{"formula": "gaseous Ge2H6", "case": "name: digermane", "xc": "B2GP-PLYP-D3(BJ)//ωB97X-D3(BJ)", "remark": "not checked against measurements", "adiabatic ionization energy [eV]": 9.23}
{"formula": "clean NiSi(010) slab (Miller indices referred to the Pnma cell with b shortest)", "case": "surface Ni atom (bonded to 4 Si, and to O of the adsorbate; 0.1 Å above the adsorbate-free surface's top heavy atom) beside intact adsorbed EtCOOH, adsorbed at an areal density of 0.89/nm²", "xc": "PBEsol ΔSCF on r2SCAN+rVV10 geometries", "remark": "its lab check passed, but had no case like this; the thin slab distorts; the surface is metastable, as it has a lower form; at best metastable, as a reacted form is lower; a bond of the surface opens", "Ni 2p3/2 binding energy shift relative to the substrate peak [eV]": -0.89}